Calculated properties

Compound; Symmetry; System; Functional; Remark; Result
Sr2Cu3O5; Cmmm; -; PBEsol+U; -; "electronic dielectric constant 8.22; phonon contribution to the static permittivity 6.49; index of refraction (n) 2.87; optical anisotropy Δn 1.511; below-bandgap Fresnel reflectance 0.233; α_el 22.0 Å³ per formula unit"
Ba3SrCa2W2O12; P1; -; r2SCAN; signs depend on the cell's orientation; "d11 (SHG) -0.14 pm/V; d13 (SHG) -0.10 pm/V; d23 (SHG) 0.09 pm/V; d14 (SHG) 0.05 pm/V"
zircon-type terbium phosphate; -; -; r2SCAN; -; "distance between the nearest phosphorus and oxygen atoms 1.54 Å; distance between the nearest terbium and oxygen atoms 2.32 Å"
LiP; P21/c; at 300 K; r2SCAN; -; "lattice thermal conductivity κ_L 2.1 W/(m·K); κ_L (isotopically pure) 2.1 W/(m·K); phonon thermal conductivity for a grain size of 100 nm 1.8 W/(m·K); lattice contribution to the thermal diffusivity 0.93 mm²/s; isochoric volumetric heat capacity 2.29 MJ/(m³ K); C_v-weighted anharmonic phonon linewidth as % of frequency 4.7"
Zr3O3N2; Cmcm; -; r2SCAN; -; "Fröhlich polaron binding energy E_p (hole) 159 meV; Fröhlich polaron binding energy E_p (electron) 166 meV"
diamond cubic silicon; -; electrons in the conduction band; r2SCAN with spin–orbit coupling; The undoped crystal's own electrons and holes change the coefficient by 10 μV/K or more up to 10¹⁹ per cm³ at 900 K, and the second set's often at heavier doping and lower temperature too. Those values hang on the gap, and on giving electrons and holes the same relaxation time. r2SCAN usually makes a gap too narrow. HSE06 gives these bands a gap of 1.13 eV; "absolute Seebeck coefficient S(T = 600 K) at doping level N = 1e+18 cm⁻³ -600 μV K⁻¹; absolute Seebeck coefficient S(T = 600 K) at doping level N = 1e+19 cm⁻³ -407 μV K⁻¹; absolute Seebeck coefficient S(T = 600 K) at doping level N = 1e+20 cm⁻³ -220 μV K⁻¹; absolute Seebeck coefficient S(T = 600 K) at doping level N = 1e+21 cm⁻³ -87 μV K⁻¹"
Zr2Pd2InBi; I-42d; -; r2SCAN; -; "largest phonon frequency in the Brillouin zone 206 cm⁻¹; highest LO phonon frequency at Γ 206 cm⁻¹; centroid of the phonon DOS 141 cm⁻¹; equivalent Debye temperature for the first phonon frequency moment 270 K; largest phonon band gap 7 cm⁻¹; E_ZPE 26.2 meV per atom"
CdI2-type vanadium(II) chloride; -; -; r2SCAN+U+rVV10; -; "vibrational free energy at 50 K 38 meV per atom; vibrational free energy at 100 K 35 meV per atom; vibrational free energy at 200 K 20 meV per atom; vibrational free energy at 298 K -5 meV per atom; vibrational free energy at 600 K -124 meV per atom; vibrational free energy at 1000 K -340 meV per atom"
BaCo2(PO4)2; R-3; 600 K; r2SCAN+U; -; "phonon frequency at which cumulative κ_lat reaches 50% of the total 64 cm⁻¹; phonon frequency at which cumulative κ_lat reaches 90% of the total 280 cm⁻¹"
barium hexafluoroiridate(IV); R-3; -; r2SCAN; without LO-TO splitting; maximum zone-center phonon frequency (no LO-TO splitting) 612 cm⁻¹
Cu2O3; Fdd2; -; r2SCAN; -; distance between the nearest copper and oxygen atoms 1.79 Å
Ce2NCl3; Ibam; -; r2SCAN+U and HSE06; -; "electronic dielectric constant 3.99; index of refraction (n) 2.00; optical anisotropy Δn 0.101; below-bandgap Fresnel reflectance 0.111; α_el 17.2 Å³ per formula unit; max. polar LO freq. 555 cm⁻¹"